DFT results

At the r2SCAN meta-GGA level, the WNb2Mg4O12(0001) surface (R-3, No. 148) shows a surface energy σ of 1.08 J m-2. At the r2SCAN+rVV10 level, the (011) surface of IrTe3 (Pnnm) shows a surface energy σ of 0.77 J m-2. At the r2SCAN meta-GGA level, the Sr6CBi2(331) surface (Fm-3m, No. 225) shows a surface energy σ of 0.56 J m-2. At the r2SCAN meta-GGA level, the ordered Mg0.5Hg0.5S(001) surface (P-4m2, No. 115) (remark: may be polar) shows a surface energy σ of 1.57 J m-2. At the r2SCAN meta-GGA level, the (100) surface of Tl3PbNbO5 (Cm) shows a surface energy σ of 0.32 J m-2. At the r2SCAN meta-GGA level, the Ca3N2(100) surface (Pbca, No. 61) shows a surface energy σ of 1.05 J m-2. According to r2SCAN+rVV10, the BaLi2GeSe4(100) surface (I-42m, No. 121) has a surface energy σ of 0.54 J m-2. At the r2SCAN+rVV10 level, the (001) surface of Ta2PtSe2 (I4/mmm) shows a surface energy σ of 0.26 J m-2. According to r2SCAN meta-GGA, the AlFe4CuS8(11-20) surface (R3m, No. 160) has a surface energy σ of 0.58 J m-2. According to r2SCAN meta-GGA, the (001) surface of ZnAlON (I41md) (remark: may be polar) has a surface energy σ of 1.24 J m-2. According to r2SCAN+rVV10, the (11-23) surface of Sr4Ga8Ge15 (R3) (remark: may be polar) has a surface energy σ of 0.95 J m-2. According to r2SCAN+rVV10, the Pt2B(02-21) surface (R-3m, No. 166) has a surface energy σ of 1.76 J m-2.